Simulation summary

| compound | symmetry | system | functional | remark | result |
|---|---|---|---|---|---|
| ordered Mg₀.₅Cd₀.₅S₀.₅Se₀.₅ | P3m1 | Sb atom occupying a S lattice site (SbS) (next to 3 Cd and 1 Mg), sublattice concentration 1/8 | GGA-PBEsol | - | substitution energy 2.85 eV |
| Ti₅GeSi₂ | Ama2 | neutral Ge vacancy defect (VGe), supercell size: 32 atoms | r²SCAN+rVV10 | - | density of states within about 0.4 eV of the Fermi level 0.750 states/eV per atom |
| Cu₄PtTi | F4̄3m | - | PET-MAD-S 1.6 (machine-learned potential) | - | formation energy -0.31 eV/atom |
| Pt₄ScMgSi₂ | Amm2 | - | MS0 | - | density of states within about 0.4 eV of the Fermi level 0.286 states/eV per atom |
| Ag₂Ca₃Ge₄(010) | C2/m | slab thickness = 4.4 Å | GGA-PBEsol | - | work function 3.50 eV |
| ZnAg₅As | P4/mmm | - | GGA-PBEsol | doubtful: it relaxed to a cell whose proportions differ from the given one's by over 8% | volume 17.5 Å³/atom |
| FeCrSb₄(110) | P2/m | slab thickness = 5.5 Å | PBEsol+DMFT | - | largest lasting moment of a d shell in the paramagnet 1.736 μB; largest instantaneous moment of a d shell 2.244 μB |
| In₂Y₃La(110) | Pmc2₁ | slab thickness = 14.0 Å | HSE12 | - | calculated band gap 0.00 eV |
| Zn₂Hg₂Cd₃S₇ | Cm | - | HSE06 hybrid DFT | - | calculated widest gap near the Fermi level 1.269 eV; calculated gap between filled and empty levels 1.269 eV |
| Co₄Rh₃Ru₅ | P3m1 | - | DFT-LDA | - | density of states within about 0.4 eV of the Fermi level 1.081 states/eV per atom; spin polarisation near the Fermi level -9.71 %; largest spin moment on one atom 1.703 μB |
| Rh₄TiMg₃ | R3̄m | neutral Rh antisite on the Ti site (RhTi), supercell size: 32 atoms | HSE06 hybrid DFT | - | density of states within about 0.4 eV of the Fermi level 0.380 states/eV per atom |
| Ag₃Pt | R3̄m | - | MACE-MPA-0 (machine-learned potential) | - | volume 17.1 Å³/atom |
| Hf₄MgN₅ | I4/m | - | v2-sregTM | - | density of states within about 0.2 eV of the Fermi level 0.209 states/eV per atom |
| In₂Rh₃Mg | P4/mmm | Pb atom occupying an In lattice site (PbIn), sublattice concentration 1/8 | DFT-LDA | doubtful: the average over energy may be far from the value at the Fermi level itself, and can even change the other way | density of states within about 0.4 eV of the Fermi level 0.319 states/eV per atom |
| La₃Se₂S | P3̄m1 | O atom occupying a S lattice site (OS), sublattice concentration 1/4 | r2SCAN meta-GGA | - | lattice constant a 4.212 Å; lattice constant c 10.41 Å; mean distance from the doped site to its 6 nearest neighbours 2.731 Å; change in volume per atom -2.695 % |
| Sn₄Rh₃(101̄1) | R3̄m | slab thickness = 7.0 Å | HSE06 hybrid DFT | - | density of states within about 0.2 eV of the Fermi level 0.452 states/eV per atom |